DFT results

Crystal	System	Functional	Remark	log k (base 10, k in s⁻¹) for the surface reaction from the adsorbed state at 250 °C
a-SiO2 (4.1 OH/nm²)	reaction [C4H12NSi]* + RuCpEt(CO)2 → [C4H12NSi]Ru(C5H5)Et(CO)* + CO (RuCpEt(CO)2 = dicarbonyl(cyclopentadienyl)(ethyl)ruthenium) at a full inhibitor layer of bis(dimethylamino)dimethylsilane (bound by SiMe2(NMe2)2 + H* → SiC4H12N* + C2H7N; 2.1 per nm²), at a gas pressure of 10 Pa, in a 1.45 nm² simulation cell	transition-state theory on rev-vdW-DF2//r2SCAN+rVV10	not checked against measurements; from a constrained structure, not a true saddle; one patch of a glass that a learned potential made; the slab has a lower form; with estimated vibrations	-11.1
bare Ru(0001)	reaction Hf(NMe2)4 → Hf(NMe2)3* + NMe2* (Hf(NMe2)4 = tetrakis(dimethylamido)hafnium) at a full inhibitor layer of diethyl disulfide (bound by Et2S2 → 2 C2H5S*; 2.5 per nm²), 1.57 nm² cell, gas at 10 Pa	transition-state theory on rev-vdW-DF2//r2SCAN+rVV10	not checked against measurements; the inhibitors move aside, over an unknown barrier; with estimated vibrations	-15.5
bare W(110)	reaction Hf(NMe2)4 → C8H23HfN4* + H* (by C-H scission; Hf(NMe2)4 = tetrakis(dimethylamido)hafnium) at a full inhibitor layer of octylphosphonic acid (bound by OctPO3H2 → PC8H18O3* + ½ H2; 5.4 per nm²), 1.48 nm² cell, gas at 10 Pa	transition-state theory on optB88-vdW//r2SCAN+rVV10	not checked against measurements; a surface atom is drawn up, over an unknown barrier; from a constrained structure, not a true saddle; its electronic state is in doubt; with estimated vibrations	-116.6
non-crystalline Si3N4 with 4.3 surface NH2 and 4.3 surface NH per square nanometer	reaction N-H* + APTES → N-Si(OEt)2(C3H8N)* + EtOH (APTES = (3-aminopropyl)triethoxysilane), at a gas pressure of 10 Pa, in a 1.16 nm² simulation cell	transition-state theory on r2SCAN+rVV10	this method missed its lab check on sticking probabilities; a higher saddle may lie on the way; an unconfirmed saddle; an upper limit; crowded by its periodic images; from a constrained structure, not a true saddle; its edge-sharing tetrahedra may be unusually reactive; one patch of a glass that a learned potential made; the slab has a lower form; with estimated vibrations	-1.7